Calculated properties

## bare Mo(110) vs. a-Ta2O5 (4.7 OH/nm²), initial uptake of MoO2Cl2 after the inhibitor ethanol (100 Pa; a layer with a one-molecule gap in each cell wherever it stays), precursor supplied at 10 Pa
transition-state theory on rev-vdW-DF2//r2SCAN+rVV10 (no better than guessing on published processes) results
remark: this method missed its lab check on sticking probabilities; first steps on ideal surfaces, not a film's selectivity; one patch of a glass that a learned potential made; the limits are for a further step that takes 1 s or no time; the slab has a lower form; this approach missed its lab check on selectivity; uptake on Mo(110) is rough; uptake on Ta2O5 is rough
lower limit of the common logarithm of the Mo(110)-to-Ta2O5 uptake-rate ratio at 250 °C: 0.3
lower limit of the common logarithm of the Mo(110)-to-Ta2O5 uptake-rate ratio at 400 °C: 1.2
upper limit of log10 of the uptake rate on Mo(110) over that on Ta2O5 at 250 °C: 2.5
upper limit of log10 of the uptake rate on Mo(110) over that on Ta2O5 at 400 °C: 2.6